Simulation summary

We ran PET-MAD-S 1.6 (machine-learned potential) on Ti3CuZn2CdSi2 (Amm2) and found that its formation energy is -0.3 eV/atom.
When H6InGaN2F6 (Cm) is calculated with r2SCAN+D3(BJ) (remark: doubtful: it includes the strain energy of another functional's geometry), the formation energy is -1.7 eV/atom.
We ran OFR2 on Ti4CoNi3Si4 (Pm) (remark: doubtful: it includes the strain energy of another functional's geometry) and found that its formation energy is -0.8 eV/atom.
We ran BEEF-vdW on Y4As2SbBi (P2/m) (remark: doubtful: it includes the strain energy of another functional's geometry) and found that its formation energy is -1.2 eV/atom.
When Cu2HgGeSe2Te2 (Fmm2) is calculated with LDA (remark: doubtful: it includes the strain energy of another functional's geometry), the formation energy is 0.0 eV/atom.
We ran rev-vdW-DF2 on ordered TaSe2.25S0.75 (Pm) and found that its formation energy is -0.7 eV/atom.
We ran AM05 on ordered AgGaTe1.5Se0.5 (Fmm2) and found that its formation energy is -0.2 eV/atom.
When the tungsten titanium sulfide WTi2S6 (P-31m) is calculated with LDA (remark: doubtful), the formation energy is -1.1 eV/atom.
We ran PBEsol+D3(BJ) on the barium gold oxide BaAuO2 (C2/m) (remark: doubtful: it includes the strain energy of another functional's geometry) and found that its formation energy is -1.6 eV/atom.
We ran SevenNet-l3i5 (machine-learned potential) on intermetallic La4In3 (R-3) and found that its formation energy is -0.5 eV/atom.
We ran MACE-MPA-0 (machine-learned potential) on the titanium aluminum nitride Ti2AlN (P63/mmc) and found that its formation energy is -1.2 eV/atom.
We ran PBEsol on La3PdPt3Ga4 (Imm2) and found that its formation energy is -0.9 eV/atom.
When intermetallic Yb2PdPt5 (I4/mmm) is calculated with OFR2, the formation energy is -0.9 eV/atom.
We ran vdW-DF on vacancy-ordered double perovskite Rb2TiBr6 and found that its formation energy is -1.9 eV/atom. As measured, it has a formation enthalpy of -1517 kJ/mol.
When the strontium tantalum niobium oxide Sr3TaNbO8 (R3m) is calculated with r2SCAN, the formation energy is -3.2 eV/atom.
When MgZnGeSiO6 (Cc) is calculated with r2SCAN, the formation energy is -2.4 eV/atom.